{"formula": "HfO2", "sg": "Pca21", "case": "Zr on Hf's site, charge -1, spin 1/2, about C1 symmetry, nucleus: O with 3 Hf at 2.03 to 2.16 Å, 3.54 Å from the atom with the most spin", "xc": "HSE06", "remark": "the electron may be partly the host's own", "a_iso(¹⁷O) [MHz]": -21.8, "electron–nuclear dipolar coupling constant T for ¹⁷O (A∥ = A_iso + 2T) [MHz]": -3.78, "CQ(¹⁷O) [MHz]": 1.85, "η": 0.47, "net spin within the atom's Voronoi cell [electrons]": 0.054, "integrated s spin density inside the atomic PAW sphere [electrons]": 0.002}